First-principles data

Pt3 Rh1 [#221]
functional: LDA
remark: doubtful: it includes the strain energy of another functional's geometry
ΔE_mix vs. Fm-3m Pt and Fm-3m Rh: -8.100 meV per atom